tetragonal Ti2Cu3 (#139), (001)-plane biaxial strain: +1%, cell clamped out of plane by HISS => calculated electronic band gap 0.0 eV
tetragonal Ca2Au4GaGe3 (#115), at p = 4 GPa by PET-OMat-S (machine-learned potential) => atomic volume 20 Å^3/atom